We ran optB86b-vdW on r²SCAN geometries on vacancy-assisted cobalt migration in MoC (P-6m2) (substitutional on the Mo site, paired with V_Mo) (remark: not checked against measurements; activation energies built on it missed their lab check) and found that its migration barrier within the (001) plane is 2.84 eV, its upper-bound activation energy for migration in three dimensions is 3.30 eV and its highest saddle-point energy for solute jumps, relative to the most stable solute–vacancy pair is 2.30 eV.
When vacancy-assisted diffusion of substitutional gold on tantalum sites in body-centered cubic Ta (path: the lowest for long-range travel) is calculated with RPBE, the migration barrier is 1.17 eV.
When boron hopping between interstitial positions in rhombohedral LaAlO3 (path: the lowest for long-range travel within one plane, charge +3) is calculated with HSE06 (remark: not checked against measurements), the migration barrier is 1.67 eV.
We ran PBEsol on manganese hopping between interstitial positions in o-HfO2 (Pca2_1) (path: the lowest for long-range travel along one line, charge 0) (remark: a change of spin could lower the barrier; not checked against measurements) and found that its migration barrier is 2.54 eV.